Simulation summary

DFT-r2SCAN gives LuMgAu in P-62m a bulk modulus of 83 GPa.
HSEsol predicts that SrAgP in P63/mmc has a theoretical least direct gap of 0.95 eV, a density of 5.55 g/cm³ and an energy above competing phases of -75 meV/atom.
DFT-PBE predicts that gadolinium sesquisulfide in P-4m2 has a largest atomic moment of 6.91 μB, a magnetisation of 0.00 T and a lead of parallel spins over the best other order of -1.4 meV per magnetic atom.
DFT-PBE predicts that CrCoGe in P-62m has a density of 7.80 g/cm³, a cohesive energy of 4.37 eV/atom and a states at Fermi level of 0.86 per eV per atom.
DFT-r2SCAN gives Ti2Fe3Al in P63/mmc a net magnetic moment of 0.59 μB/atom.
r2SCAN+rVV10 gives K2AgAu in Fm-3m a net magnetic moment of 0.00 μB/atom.
DFT-r2SCAN predicts that Cu4NiO5 in Imm2 has a volume of 9.9 Å³/atom.
DFT-r2SCAN gives VCuZn2Ga2 in P4/mmm a theoretical band gap of 0.00 eV.
DFT-PBE predicts that KNaCr2S4 in Imma has a density of 3.19 g/cm³, an energy above competing phases of 74 meV/atom and a cohesive energy of 3.69 eV/atom.
DFT-PBE predicts that SrSnTe2 in P212121 has a volume of 36.5 Å³/atom.
r2SCAN+rVV10 gives La3ThPSe5 in Pmn21 a volume of 27.2 Å³/atom.
r2SCAN linear response gives BaMnBeP2 in P42/mmc a magnon bandwidth by linear response of 147 meV, a Curie-Weiss temperature by linear response of -1058 K and a magnon speed by linear response of 52.2 km/s.
DFT-r2SCAN predicts that La2InGa2 in Cmmm has a formation energy of -0.73 eV/atom.
r2SCAN+rVV10 predicts that KNbWO6 in Cc has a net magnetic moment of 0.00 μB/atom.
DFT-r2SCAN gives PrFeCo3Si4 in I4/mmm (remark: 4f levels left out) a theoretical band gap of 0.00 eV.
DFT-r2SCAN predicts that ScZr2Sb in P42/mmc has a bulk modulus of 96 GPa.
DFT-r2SCAN predicts that FeSc3O6 in Amm2 has a formation energy of -3.23 eV/atom.
r2SCAN+rVV10 gives Te6ICl2 in Cm a volume of 33.9 Å³/atom.
DFT-r2SCAN predicts that ZnCoGeS4 in I-42m has a net magnetic moment of 0.00 μB/atom.
HSE06+D3 gives yttrium(III) iodide in R-3 a net magnetic moment of 0.00 μB/atom.
r2SCAN+rVV10 gives RbNi3O6 in C2/m (remark: the magnetic order is undecided) a largest atomic moment of 0.80 μB, a magnetisation of 0.00 T and a lead of parallel spins over the best other order of -1 meV per magnetic atom.
DFT-r2SCAN predicts that Cs3PO3S in P213 has a formation energy of -2.08 eV/atom.
DFT-HSE06 gives Rb2FeVO5 in P21 a formation energy of -2.16 eV/atom.
DFT-HSE06 predicts that potassium germanium trichloride in P212121 has a theoretical least direct gap of 4.85 eV.